DFT results

compound  space group  case  theory  remark  heat of formation [eV per atom]  lab value
corundum-type vanadium sesquioxide  R-3c  -  HSE06  doubtful: it includes the strain energy of another functional's geometry  -2.8  formation enthalpy = -296 kcal/mol (298 K)
lithium orthotellurate  R-3  -  PBEsol  -  -1.9  -
Ag2SiTe3  Imm2  -  r2SCAN+SOC  -  -0.1  -
BaLaC  P4/nmm  -  PBEsol  -  0.2  -
NiCrF5  C2/c  -  HSE06  -  -2.7  -
ordered Ni5Se0.5S3.5  P1  -  PBEsol  -  -0.3  -
tungsten diarsenide  C2/m  -  r2SCAN  -  0.6  -
CsHg2P  I41/amd  -  HSE06  doubtful: it includes the strain energy of another functional's geometry  0.1  -
TaPd2  Immm  -  RPA@PBEsol  doubtful: it includes the strain energy of another functional's geometry  -0.5  -
MnRu2PdCo2  P4mm  -  HSE06  not the ground state; doubtful: it includes the strain energy of another functional's geometry  0.1  -
Zr2Nb4TaMoGe4  I4mm  -  optB88-vdW  doubtful: it includes the strain energy of another functional's geometry  -0.4  -
Co2PtAl4  R-3m  R-3m order with 50% unlike pairs  PET-OMat-S (machine-learned potential)  -  -0.7  -
Rb2LiCrI6  P-3m1  -  MS0  doubtful: it includes the strain energy of another functional's geometry  -1.2  -
Ru7Ni  Pmmm  -  PBEsol  -  0.1  -
ordered Nb2MoSi1.5Ge0.5  Immm  -  r2SCAN  -  -0.5  -
Y2Pt6B  Fm-3m  -  PBEsol  -  -1.0  -